First-principles data

W2C in P-31m, dissolved Sb, element-rich limits at μ_i = μ_i(pure element) or where a vacancy formation energy reaches zero, other compounds neglected by optB86b-vdW on r2SCAN geometries (remark: the same calculation in r2SCAN missed its lab check; this route is in doubt) -> Q (V_W mechanism, equilibrium, W-rich, from the most stable site) 3.62 eV, equilibrium activation energy Q for diffusion via W vacancies in the C-rich limit, measured from its lowest-energy site 3.54 eV